Calculations on Ni2AuSn (F-43m) with DFT-PBEsol yield an atomic volume of 14.5 A^3/atom. With BEEF-vdW, we obtain for Lu1 O2 P2 Y1 Zn2 (#10) a computed E_gap of 1.24 eV. With MACE-MPA-0 (machine-learned potential), we obtain for RePd4Ag (Pmmm) a ΔH_f of 0.02 eV per atom. With BEEF-vdW, we obtain for Co3 Ge2 Ni3 Si4 (#6) a DOS within ~0.4 eV of E_F of 0.525 states/eV per atom. With mBEEF, we obtain for ordered KTa0.5Nb0.5O3 (#44) an effective mass of electrons of 0.50 m_0. Calculations on Zr4GaSi (I422) with DFT-PBEsol yield an atomic volume of 19.3 A^3/atom. Calculations on monoclinic benzene (C6H6) (P21/c) (at 4 GPa) with DSH yield a computed direct gap E_g,dir of 6.452 eV. Calculations on ordered In0.375Ga0.5Al0.125N (#6) with DFT-HSE06 yield a strong-absorption edge at α = 10 × 10⁴ cm⁻¹ of 3.271 eV, a power reflection coefficient at 589 nm of 18.92 %, a refractive index n (λ = 589 nm) of 2.539, an extinction coefficient κ (λ = 589 nm) of 0.054, a refractive index n (λ = 193 nm) of 2.598 and an extinction coefficient κ (λ = 193 nm) of 1.067. With DFT-PBEsol, we obtain for Ag1 Al3 Pr1 (#107) (+1.5% biaxial strain in the (100) plane) an atomic volume of 20.4 A^3/atom. With DFT-PBEsol, we obtain for MnZnCr3AlSe8 (R3m) an atomic volume of 20.6 A^3/atom. With HSE06@PBE, we obtain for ordered Sn0.5Ge0.5Se (#6) (+0.75% uniaxial strain along [010]) a computed E_gap of 1.10 eV. Calculations on CaInPb (P63/mmc) (at 2 GPa) with LDA+SOC yield a computed E_gap of 0.00 eV. Calculations on B1 Ca1 N3 Sr2 (#123) with DFT-PBEsol (remark: doubtful) yield a reciprocal of the direction-averaged inverse hole effective mass of 0.621 m_0. With DFT-HSE06, we obtain for ordered PbHf0.6Ti0.4O3 (#160) (at 5 GPa) an atomic volume of 13.0 A^3/atom. With PBEsol+SOC, we obtain for C1 Fe2 Sc1 Ti1 (#123) (on the lattice of ScMnFe2C) a DOS within ~0.2 eV of E_F of 0.889 states/eV per atom and a largest local spin magnetic moment μ_spin of 0.001 μB. With DFT-r2SCAN, we obtain for As2 Ca1 Mg2 O8 (#148) an effective mass of electrons of 0.42 m_0. Calculations on Ti2 W5 (#69) (-1.5% biaxial strain in the (001) plane) with DFT-r2SCAN yield a unit-cell parameter a of 3.123 Å, a length of lattice vector b of 4.442 Å, a lattice constant c of 31.78 Å, a calculated density of 15.29 g/cm3, a mean NN distance of 2.715 Å and a distance from titanium to the closest atom in its first coordination shell of 2.715 Å. With DFT-r2SCAN, we obtain for Ag1 Pt7 (#166) (at 7.5 GPa) a volumetric strain of -2.812 %. With DFT-PBEsol, we obtain for Hg3 Se2 Sn3 Te4 (#12) (C2/m order with 50% unlike pairs) an atomic volume of 27.5 A^3/atom. Calculations on Se3 Si1 Y4 (#139) with DFT-HSE06 (remark: doubtful: it includes the strain energy of another functional's geometry) yield a ΔH_f of -1.81 eV per atom. Calculations on C14H10N4S4 (#12) (-3.6% uniaxial strain along [001], other dimensions held) with HSE06+D3(BJ) yield a computed E_gap of 0.00 eV. With rVV10, we obtain for C10H8N2S2 (P21/c) (at 4 GPa) a reciprocal of the direction-averaged inverse hole effective mass of 1.157 m_0. With MACE-MPA-0 (machine-learned potential), we obtain for Ag1 Cu1 Ir4 (#38) (+2.4% uniaxial strain along [010], other dimensions held) an E_strained − E_unstrained of 6.041 meV atom⁻¹ and a stress along the uniaxial loading direction (positive for tension) of 5.127 GPa. Calculations on PuGe3 (P4/mmm) with HISS yield a DOS within ~0.4 eV of E_F of 0.348 states/eV per atom and a largest local spin magnetic moment μ_spin of 4.690 μB. With DFT (LDA), we obtain for Ag1 Al5 Ni2 (#3) a DOS within ~0.2 eV of E_F of 0.334 states/eV per atom. Calculations on Cu3 Mo3 Ru2 (#155) with MS1 yield a computed E_gap of 0.00 eV. Calculations on FeB (iron monoboride) (#187) with SCAN yield a DOS within ~0.2 eV of E_F of 0.394 states/eV per atom and an average Fermi velocity of 4.009 10⁵ m/s. With HSEsol, we obtain for Co1 Cs1 H6 Zn1 (#149) (remark: doubtful) an effective mass of electrons of 0.83 m_0. With DFT-r2SCAN, we obtain for Li3 Pd2 Pt1 Sc3 Si3 (#44) a unit-cell parameter a of 4.369 Å, a length of lattice vector b of 13.11 Å, a lattice constant c of 6.184 Å, a calculated density of 6.074 g/cm3 and a mean NN distance of 2.662 Å. Calculations on Zr6N (P-31m) (-1% uniaxial strain along [11-20]) with DFT-PBEsol yield an atomic volume of 19.8 A^3/atom. Calculations on Ge3Si2C (P3m1) (at 6 GPa) with DFT-r2SCAN yield an atomic volume of 17.2 A^3/atom. With r2SCAN+SOC, we obtain for As1 Cu1 P1 Zr2 (#156) (at 10 GPa) a DOS within ~0.2 eV of E_F of 0.490 states/eV per atom.